| crystal | symmetry | system | lab value | theory | remark | result |
|---|---|---|---|---|---|---|
| MgCN2 | R-3m, rhombohedral | -1.2% biaxial strain in the (0001) plane | - | PBEsol | - | bulk modulus 111 GPa |
| GeC | R-3m, rhombohedral | - | - | PBEsol | - | volume 12.3 Å³ per atom |
| β-LiAl | Fd-3m, cubic | - | band gap = 0 eV (NaTl type, metallic, no gap) | PBE | - | computed band gap 0.00 eV |
| BeCdSSe | P3m1, trigonal | -1.2% biaxial strain in the (0001) plane | - | PET-OMat-S (machine-learned potential) | - | energy relative to the unstrained cell 1.888 meV/atom; mean in-plane stress, positive in tension -1.190 GPa |
| GaAlN2 | R-3m, rhombohedral | +1% biaxial strain in the (11-20) plane | - | PBEsol | - | lattice constant c 14.48 Å; density 5.746 g/cm³; mean distance to the nearest neighbour 2.062 Å; shortest distance from N to its first shell of neighbours 2.047 Å; longest distance from N to its first shell of neighbours 2.118 Å; strain normal to the (11-20) plane -0.355 % |
| Sc3In | Pm-3m | - | - | PBEsol | - | electron-phonon coupling constant λ 0.857; electrons' mean free path at 300 K 2.025 nm |
| CrB-type ScSi | - | - | - | PBEsol | - | volume 17.6 Å³ per atom |
| antifluorite Rb2Se | Fm-3m | +2.4% biaxial strain in the (001) plane | - | r2SCAN | - | mean electron mass 0.33 electron masses |
| CsSbF6 | R-3, rhombohedral | on the lattice of CsBrF6 | - | PBEsol | - | mean electron mass 0.87 electron masses |
| Cu3Al2RhO6 | C2/m | - | - | HSEsol | doubtful: it includes the strain energy of another functional's geometry | energy of mixing from CuRhO2 and CuAlO2 in the R-3m structure -11.35 meV/atom |
| ScYN2 | R3m | - | - | r2SCAN+rVV10 | - | volume 16.3 Å³ per atom |
| A15 Nb3Sn | Pm-3n, cubic | - | - | PBEsol | - | density of states within about 0.2 eV of the Fermi level 1.448 states/eV per atom |